Computed values

Ag3Sc(AsO4)2 (C2/m) by r2SCAN meta-GGA → electron DOS mass mde 0.39 m_0, effective density of states in the conduction band at 300 K 6.2e+18 cm⁻³, energy separation between the two lowest conduction bands 2.42 eV, hole mass 6.0 m_0, valence band DOS mass 9.9 m_0, effective density of states in the valence band at 300 K 7.8e+20 cm⁻³
Rb2SnVI6 (Fm-3m) by r²SCAN+U+rVV10 → electron DOS mass mde 2.7 m_0, effective density of states in the conduction band at 300 K 1.1e+20 cm⁻³, CB1–CB2 separation within the CBM spin channel 0.06 eV, hole mass 7.1 m_0, valence band DOS mass 13 m_0, effective density of states in the valence band at 300 K 1.2e+21 cm⁻³